Formula & Symmetry & System & Theory & Remark & Result \\
\hline
Mg2HgCdS4 & I-42m & Cd on Hg's site, in the growth that favours it most & r2SCAN with HSE06 band edges & - & formation energy (charge +2, Fermi level at VBM) 0.37 eV; formation energy (charge 0, Fermi level at VBM) -0.08 eV \\
BiSc3S6 & P21/m & (10-1) surface, ending in S over Sc & r²SCAN & - & computed surface gap 1.70 eV \\
Ba8RhPtAu2 & P2/m & (010) surface, ending in half a plane of Ba2Rh over Ba2Au & r²SCAN & - & surface energy per unit area 0.50 J m⁻² \\
AlSiP3 & Pnma & Al vacancy, in the growth that favours it most & r2SCAN with HSE06 band edges & further charges may be stable & formation energy ΔE$_{f}$ with the Fermi level at the center of the bandgap 2.59 eV \\
Ba2VN3 & Cmce & C on N's site, site 8e at 0.25 0.28 0.25 & r2SCAN with HSE06 band edges & further charges may be stable & unpaired electron count at charge +1 2; unpaired electron count at charge 0 1; unpaired electron count at charge -1 0.00 \\
Mg$_{4}$Se$_{3}$S & No. 31 & $\mathrm{N_{S}}$ & r2SCAN+rVV10 with HSE06 band edges & - & unpaired electron count at charge 0 1; unpaired electron count at charge -1 0.00 \\
Ba2AlNbO6 & Fm-3m & Mn on Nb's site & r2SCAN with HSE06 band edges & - & E$_{c}$ − ε(+/2+) 3.98 eV; ε(3−/2−) − E$_{v}$ 3.49 eV; E$_{c}$ − ε(3−/2−) 1.00 eV \\
AsTeCl & No. 156 & - & r2SCAN+rVV10 & - & energy of exfoliation 24.4 meV/Å^2; per-atom exfoliation energy 107 meV per atom; vacuum potential jump across the isolated layer 1.72 eV; monolayer thickness between outermost atomic centers 3.15 angstrom \\
Hf2Ta2Al3 & P6/mmm & (10-10) surface, ending in half a plane of Hf over Ta2Al & r²SCAN & - & WF 3.73 eV \\
CuAuSe4 & P21/m & Cu vacancy, in the growth that favours it most & r2SCAN with HSE06 band edges & - & formation energy ΔE$_{f}$ with the Fermi level at the center of the bandgap 0.48 eV \\
alpha-AlF$_{3}$ & No. 167 & $\mathrm{Al_{i}}$, defect formation energy minimized over growth conditions & r2SCAN with HSE06 band edges & further charges may be stable & formation energy (charge +3, Fermi level at VBM) -13.91 eV; formation energy (charge +2, Fermi level at VBM) -7.69 eV; formation energy (charge +1, Fermi level at VBM) -1.36 eV; formation energy (charge 0, Fermi level at VBM) 8.11 eV; formation energy (charge -1, Fermi level at VBM) 17.50 eV \\
Ti4CrSi3 & I4/mcm & (100) surface, ending in Ti over Si & r²SCAN & - & site-projected magnetic moment of the outermost Cr atoms 2.33 μB \\
InGaZnO4 & P2/m & Li on Zn's site next to W on In's site, an ordered alloy & PBE0 & W_In(+3) may not be converged & E$_{b}$ (> 0 is attractive) for $\mathrm{Li_{Zn}}$ (q = -1) + $\mathrm{W_{In}}$ (q = +3) ⇌ ($\mathrm{Li_{Zn}}$–$\mathrm{W_{In}}$) (q = +2) 1.04 eV \\
CuIn$_{2}$PS$_{2}$ & No. 119 & $\mathrm{Mg_{Cu}}$ & HSE & - & ε(0/+) − E$_{v}$ 0.97 eV; E$_{c}$ − ε(0/+) 0.01 eV \\
Sc$_{5}$GeS$_{4}$ & No. 87 & S diffusing interstitially, path: the easiest & r2SCAN on a learned potential's paths & - & migration energy barrier 0.50 eV \\
PdHfF$_{6}$(0001) slab & No. 148 & outermost layer a half layer of Pd, subsurface 3 F & r²SCAN & - & outward displacement of the outermost Pd atoms relative to the slab centre -1.21 angstrom \\
SrYF$_{5}$ & No. 15 & $\mathrm{Hf_{Y}}$ & r2SCAN with HSE06 band edges & - & PL FWHM (300 K, hole capture, initial charge 0) 0.78 eV \\
Zr0.733Ti0.267N & Fm-3m & random alloy & r²SCAN & - & E$_{f}$ -1.89 eV atom⁻¹ \\
In$_{3}$GaN$_{4}$ & No. 8 & $\mathrm{H_{i}}$ & HSE & - & ε(0/+) − E$_{v}$ 1.02 eV; E$_{c}$ − ε(0/+) 0.00 eV \\
PtTeSe$_{4}$ & No. 12 & - & r2SCAN+rVV10 & - & E$_{f}$ -0.17 eV atom⁻¹ \\
BaCuScS3 & Cmcm & Cu on Sc's site & r2SCAN with HSE06 band edges & further charges may be stable & unpaired electron count at charge 0 2; unpaired electron count at charge -1 1; unpaired electron count at charge -2 0.00 \\
IrVTe$_{4}$ & No. 8 & - & HSE & - & computed monolayer bandgap E$_{g}$ 0.65 eV \\
Ruddlesden-Popper SrLa$_{2}$Al$_{2}$O$_{7}$ & - & $\mathrm{H_{i}}$, defect formation energy minimized over growth conditions & r2SCAN with HSE06 band edges & - & formation energy (charge +1, Fermi level at VBM) -1.09 eV; formation energy (charge -1, Fermi level at VBM) 4.83 eV \\
LaNiSb & F-43m & (111) surface, ending in Sb over Ni, from the bulk band edges & HSE & - & EA 4.69 eV \\
ThRhSn(0001) slab & No. 189 & outermost layer Th$_{3}$Rh, subsurface Rh$_{2}$Sn$_{3}$ & r²SCAN & - & WF 3.32 eV \\
Y$_{3}$Pd$_{2}$Si$_{3}$ & No. 63 & dilute limit of Fe doping & r²SCAN & it replaces Pd & dissolution energy at saturation 0.19 eV; change in volume on solute incorporation -2.7 Å³ per solute atom; magnetic moment of the solute atom 2.5 μB \\
β-Si$_{3}$N$_{4}$ & - & $\mathrm{Va_{Si}}$-$\mathrm{Hf_{Si}}$ & HSE & the host may rearrange around Hf_Si–v_Si(-1); Hf_Si–v_Si can rearrange into a lower defect & magnetic moment (q = -1) 1 μB \\
SrZn & No. 194 & - & r2SCAN+rVV10 & - & J$_{s}$ 0.011 T; spin polarisation at the Fermi level -1 % \\
CuAu-ordered GaAlAs$_{2}$ & No. 115 & $\mathrm{Va_{Ga}}$ & r2SCAN with HSE06 band edges & further charges may be stable & unpaired electron count at charge +1 0.00; unpaired electron count at charge -1 2; unpaired electron count at charge -2 1; unpaired electron count at charge -3 0.00 \\
bixbyite Sc$_{2}$O$_{3}$ & No. 206 & diffusion of Sc-site Zn via Sc vacancies, net charge -4 & HSE & The guest and the vacancy have formal charges of one sign, so they may repel, and be kept together only by the definition & 3D migration barrier 2.38 eV; max. E$_{TS}$ over solute jumps 1.48 eV \\
nordenskiöldine (CaSn(BO$_{3}$)$_{2}$) & - & $\mathrm{La_{Ca}}$ & r2SCAN with HSE06 band edges & - & unpaired electron count at charge +1 0.00; unpaired electron count at charge 0 1; unpaired electron count at charge -1 0.00 \\
Bi$_{2}$Mo$_{3}$O$_{12}$ & No. 14 & $\mathrm{N_{O}}$, atomic position 4e: 0.38, 0.21, 0.43 & r2SCAN with HSE06 band edges & further charges may be stable & zero-phonon line for electron capture in charge state 0 2.47 eV; lattice relaxation energy for electron capture by the 0 charge state 1.07 eV; mean phonon energy ħω for electron capture at q = 0 54 meV; lower bound on the electron–phonon coupling strength (Huang–Rhys S) for electron capture at defect charge 0 20.1; configuration-coordinate crossing-point barrier for electron capture by the 0 charge state 0.45 eV; luminescence band maximum for radiative capture of an electron by the defect with charge 0 1.40 eV \\